{"formula": "neutral Ar atom interacting with a neutral Fe atom in vacuum", "case": "most stable electronic state found, E = 0 for the dissociated atoms", "xc": "scalar-relativistic ωB97M-V", "remark": "not checked against measurements", "potential energy of interaction with the atoms 0.5 Å apart [eV]": 909.4, "potential energy of interaction with the atoms 0.6 Å apart [eV]": 522.9, "potential energy of interaction with the atoms 0.7 Å apart [eV]": 290.1, "potential energy of interaction with the atoms 0.8 Å apart [eV]": 167.3, "potential energy of interaction with the atoms 0.9 Å apart [eV]": 104.1, "potential energy of interaction with the atoms 1 Å apart [eV]": 69.26}